| Compound | Case | Theory | Remark | Molecular adsorption energy, E(surface + molecule) − E(surface) − E(molecule) [eV] |
|---|---|---|---|---|
| clean Cu(111) | tricarbonyl(trimethylenemethane)ruthenium adsorbed on a full inhibitor layer of thiophene (bound by thiophene → C4H3S* + ½ H2; 4.7 per nm²), supercell area of 1.48 nm² | rev-vdW-DF2//r2SCAN+rVV10 | not checked against measurements | -0.45 |
| amorphous HfO2 film surface with an areal OH density of 6.7/nm² | HfCl4 adsorbed on a full inhibitor layer of 1,2,4-triazole (bound by triazole + OH* → C2H2N3* + H2O; 4.2 per nm²), less one molecule per cell,, supercell area of 1.19 nm² | rev-vdW-DF2//r2SCAN+rVV10 | not checked against measurements; one patch of a glass that a learned potential made; the adsorbed precursor has a lower state, perhaps behind a barrier | -1.25 |
| amorphous SiO2 film surface with an areal OH density of 4.1/nm² | triisobutylaluminium adsorbed on a full inhibitor layer of (dimethylamino)trimethylsilane (bound by SiMe3(NMe2) + H* → SiC3H9* + C2H7N; 2.8 per nm²), less one molecule per cell,, supercell area of 1.45 nm² | rev-vdW-DF2//r2SCAN+rVV10 | not checked against measurements; one patch of a glass that a learned potential made; the slab has a lower form | -0.89 |
| bare W(110) | SiH3(NSi2H6) adsorbed on a full inhibitor layer of butanethiol (bound by BuSH → C4H9S* + ½ H2; 6.1 per nm²), less one molecule per cell,, 1.48 nm² cell | r2SCAN+rVV10 | not checked against measurements; the reference layer relaxed to a lower form | -0.40 |